Calculated properties

Ba3B6SnGeO16 in P1 by PBEsol (remark: doubtful) -> orientationally averaged effective hole mass (harmonic average) 7.001 m_e
Na5InSe4 in P21/m by PBE -> orientationally averaged effective hole mass (harmonic average) 0.491 m_e
TiSiCO6 in P2 by LDA+U (remark: doubtful) -> orientationally averaged effective hole mass (harmonic average) 1.944 m_e
potassium sodium copper antimonide K2Na3CuSb2 in R3m by PBEsol -> orientationally averaged effective hole mass (harmonic average) 0.433 m_e, highest Γ-point phonon frequency of the simulation cell 245.9 cm⁻¹, mixing energy relative to K5CuSb2 and Na5CuSb2 in the R-3m structure -17.04 meV/atom
HfSSe in P2/m by optB88-vdW -> orientationally averaged effective hole mass (harmonic average) 0.275 m_e
zirconium tin sulfide ZrSnS4 in P2/m, two-dimensional (2D) nanosheet, 1 layer by rVV10 (remark: doubtful: the gap is so narrow that the bands may be inverted) -> orientationally averaged effective hole mass (harmonic average) 0.345 m_e
ordered InSe0.75S0.25 in Cm, two-dimensional (2D) nanosheet, 2 layers by PBE+D3(BJ) -> orientationally averaged effective hole mass (harmonic average) 1.859 m_e
ordered Bi2Se0.5S2Te0.5 in Cm by LDA -> orientationally averaged effective hole mass (harmonic average) 0.230 m_e
ordered Cd0.5Zn0.5Cl2 in C2/m by r²SCAN+D3(BJ) (remark: doubtful) -> orientationally averaged effective hole mass (harmonic average) 1.516 m_e
AlGaTeSe in P3m1 by r²SCAN+D4 -> orientationally averaged effective hole mass (harmonic average) 0.352 m_e, modulus of rigidity (Hill average) 16.73 GPa, aggregate Young's modulus Y (VRH) 41.57 GPa, highest Γ-point phonon frequency of the simulation cell 410.2 cm⁻¹, mixing energy relative to Ga2TeSe and Al2TeSe in the P-6m2 structure -10.65 meV/atom
SnGeSi4 in Imm2 by PBE -> orientationally averaged effective hole mass (harmonic average) 0.144 m_e, modulus of rigidity (Hill average) 49.53 GPa, aggregate Young's modulus Y (VRH) 120.3 GPa, Poisson's ratio from the Hill-averaged bulk and shear moduli 0.214, empirically predicted hardness HV 7.480 GPa
Pb2LaNbS5O in Pmm2 by PBE -> orientationally averaged effective hole mass (harmonic average) 0.507 m_e
KNa3Te2O6 in P-3 by r2SCAN -> orientationally averaged effective hole mass (harmonic average) 1.697 m_e
Pb5S3SeTe in R3m by r2SCAN (remark: doubtful) -> orientationally averaged effective hole mass (harmonic average) 0.131 m_e
ordered Mg0.75Zn0.25Se0.75Te0.25 in P1 by LDA (remark: doubtful) -> orientationally averaged effective hole mass (harmonic average) 0.437 m_e
YInAlGaO6 in R3 by PBE -> orientationally averaged effective hole mass (harmonic average) 2.197 m_e